the SeO⁺ + OH⁻ channel in the electron-impact ion-pair dissociation of gas-phase SeO(OH) was studied in B2GP-PLYP-D3(BJ)//ωB97X-D3(BJ) (remark: not checked against measurements), where its thermochemical onset at 0 K equals 10.63 eV.

the gas-phase dissociative ionization e⁻ + PPhCl2 → PCl2⁺ + Ph + 2 e⁻ was studied in r²SCAN-D4//ωB97X-D3(BJ) (remark: not checked against measurements), where its thermochemical onset at 0 K equals 11.79 eV.

the gas-phase dissociative ionization e⁻ + GeCl3(NEt2) → GeCl3⁺ + NEt2 + 2 e⁻ was studied in PBE0-D3(BJ)//ωB97X-D3(BJ) (remark: not checked against measurements), where its thermochemical onset at 0 K equals 11.41 eV.

the gas-phase dissociative electron attachment e⁻ + P(O)H → PO⁻ + H was studied in PBE0-D3(BJ)//ωB97X-D3(BJ) (remark: not checked against measurements), where its thermochemical onset at 0 K equals 1.44 eV.

the gas-phase dissociative ionization e⁻ + tBuNHNH2 → CH3C(CH2)(CH3)NHNH2 + H⁺ + 2 e⁻ (parent molecule: tert-butylhydrazine) was studied in B2GP-PLYP-D3(BJ)//ωB97X-D3(BJ) (remark: this method's mean absolute error is over its lab check's limit), where its thermochemical onset at 0 K equals 17.80 eV.

Within B2GP-PLYP-D3(BJ)//ωB97X-D3(BJ), the gas-phase ion-pair formation e⁻ + SeH → Se⁺ + H⁻ + e⁻ (remark: not checked against measurements) is found to have a thermochemical onset at 0 K of 12.23 eV.

the gas-phase dissociative electron attachment e⁻ + BMe2(StBu) → BMe2⁻ + StBu was studied in B2GP-PLYP-D3(BJ)//ωB97X-D3(BJ) (remark: not checked against measurements), where its thermochemical onset at 0 K equals 4.49 eV.

Within PBE0-D3(BJ)//ωB97X-D3(BJ), the gas-phase ion-pair formation e⁻ + Si3Cl8 → SiCl3SiClSiCl3⁺ (rearranged) + Cl⁻ + e⁻ (parent molecule: octachlorotrisilane) (remark: not checked against measurements) is found to have a thermochemical onset at 0 K of 8.39 eV.

the gas-phase reaction e + NiPr → CH3CHN⁺ + CH3⁻ + e (ion-pair formation, rearranged cation) (parent molecule: isopropylnitrene) was studied in PBE0-D3(BJ)//ωB97X-D3(BJ) (remark: not checked against measurements), where its thermochemical onset at 0 K equals 7.56 eV.

dissociative electron ionisation of an isolated TiCl4(NH3) molecule into TiCl3(NH3)⁺, atomic chlorine and 2 outgoing electrons was studied in ωB97M-V//ωB97X-D3(BJ) (remark: not checked against measurements), where its thermochemical onset at 0 K equals 10.59 eV.

Within ωB97M-V//ωB97X-D3(BJ), the gas-phase dissociative electron attachment e⁻ + GaMe(NH2)2 → Ga(NH2)2⁻ + CH3 (remark: not checked against measurements) is found to have a thermochemical onset at 0 K of 1.91 eV.

the gas-phase dissociative ionization e⁻ + Hf(NEtMe)4 → Hf(NEtMe)3 + NEtMe⁺ (rearranged) + 2 e⁻ was studied in B2GP-PLYP-D3(BJ)//ωB97X-D3(BJ) (remark: not checked against measurements), where its thermochemical onset at 0 K equals 9.38 eV.

the gas-phase dissociative electron attachment e⁻ + SiH2(NEt2)2 → SiH(NEt2)2⁻ + H was studied in B2GP-PLYP-D3(BJ)//ωB97X-D3(BJ) (remark: not checked against measurements), where its thermochemical onset at 0 K equals 2.87 eV.

the gas-phase ion-pair formation e⁻ + InCl2(NH3) → InCl2⁻ + NH3⁺ + e⁻ was studied in B2GP-PLYP-D3(BJ)//ωB97X-D3(BJ) (remark: not checked against measurements), where its thermochemical onset at 0 K equals 7.58 eV.

the gas-phase dissociative electron attachment e⁻ + WF5(NHMe) → WF4(NHMe) + F⁻ was studied in B2GP-PLYP-D3(BJ)//ωB97X-D3(BJ) (remark: not checked against measurements), where its thermochemical onset at 0 K equals 1.11 eV.

the loss of Cl⁻ from SiClBr2 on gas-phase electron attachment to leave neutral SiBr2 was studied in B2GP-PLYP-D3(BJ)//ωB97X-D3(BJ) (remark: not checked against measurements), where its thermochemical onset at 0 K equals -0.65 eV.

the gas-phase dissociative electron attachment e⁻ + Mg(OMe) → Mg + OCH3⁻ was studied in CCSD(T)//ωB97X-D3(BJ) (remark: not checked against measurements), where its thermochemical onset at 0 K equals 1.02 eV.

the gas-phase electron-impact dissociative ionization PH2(NH2) + e⁻ → H⁺ + PH(NH2) + 2e⁻ was studied in CCSD(T)//ωB97X-D3(BJ) (remark: not checked against measurements; a structure keeps a stray imaginary mode), where its thermochemical onset at 0 K equals 16.78 eV.

Within r²SCAN-D4//ωB97X-D3(BJ), the gas-phase dissociative electron attachment e⁻ + Co(allyl)(CO)3 → Co(allyl)(CO)2⁻ + CO (remark: not checked against measurements; the double hybrid and the other functionals disagree) is found to have a thermochemical onset at 0 K of 0.29 eV.

Within B2GP-PLYP-D3(BJ)//ωB97X-D3(BJ), the gas-phase reaction e + CH3CHFCH3 → CH3⁺ + CH3CHF + 2e (parent molecule: 2-fluoropropane) (remark: this method's mean absolute error is over its lab check's limit) is found to have a thermochemical onset at 0 K of 13.56 eV.

the gas-phase ion-pair formation e⁻ + PMe2(NHMe) → PMe2⁻ + NHMe⁺ (rearranged) + e⁻ was studied in r²SCAN-D4//ωB97X-D3(BJ) (remark: not checked against measurements), where its thermochemical onset at 0 K equals 8.62 eV.

the gas-phase dissociative electron attachment e⁻ + RuCp(allyl)(CO) → RuCp(CO) + allyl⁻ was studied in r²SCAN-D4//ωB97X-D3(BJ) (remark: not checked against measurements), where its thermochemical onset at 0 K equals 3.11 eV.

the gas-phase dissociative electron attachment e⁻ + SnMe3(NSi2H6) → SnMe2(NSi2H6) + CH3⁻ was studied in B2GP-PLYP-D3(BJ)//ωB97X-D3(BJ) (remark: not checked against measurements), where its thermochemical onset at 0 K equals 2.96 eV.

Within PBE0-D3(BJ)//ωB97X-D3(BJ), the gas-phase ion-pair formation e⁻ + GeEtCl → GeCl⁻ + C2H5⁺ + e⁻ (remark: not checked against measurements) is found to have a thermochemical onset at 0 K of 9.31 eV.